* ordered CsLi2As0.5Sb0.5 (space group Pmm2, No. 25): r²SCAN minimum optical phonon frequency ω_min at the Γ point (imaginary modes negative) 29.08 cm⁻¹
* Sn2HfGeAs4 (space group Cm, No. 8): GGA-PBEsol (remark: without LO-TO splitting) highest Γ-point phonon frequency 276 cm⁻¹
* intermetallic PdAuAgSn (space group I-4m2, No. 119): MS2 computed energy gap 0.00 eV
* Mg4IrPdGe2 (space group P-6m2): MACE-MPA-0 (machine-learned potential) average volume per atom 17.8 Å^3/atom
* KTl2AlF6 (potassium thallium aluminum fluoride) (space group Fm-3m, No. 225): GGA-PBEsol computed energy gap 4.42 eV
* Ga2AlNAs2 (space group Cm, No. 8): SOGGA11 average volume per atom 18.2 Å^3/atom
* AgBO2 (space group C2/m): LDA conduction-band effective mass 0.74 mₑ
* Hf4VMo3Ga4 (space group I-42m): PET-OMat-S (machine-learned potential) polycrystalline shear wave velocity 1.998 km s⁻¹, Debye temperature derived from elastic moduli 258.7 K
* Hf3VP4 (hafnium vanadium phosphide) (space group P3m1, No. 156), on the lattice of Hf3TiP4: r²SCAN magnetic moment per atom 0.20 μB per atom
* intermetallic TaAu5 (space group C2/m, No. 12), at 6 GPa: HSE06 average DOS within approximately ±0.2 eV of the Fermi level 0.316 states/eV per atom
* Y2ScInN4 (space group P4/mmm), -0.5% biaxial strain in the (001) plane: BEEF-vdW computed energy gap 0.00 eV
* Sr2CuInO3S (space group P4/nmm, No. 129), +1.6% biaxial strain in the (001) plane, other dimensions held: GGA-PBEsol (remark: without LO-TO splitting) highest Γ-point phonon frequency 600 cm⁻¹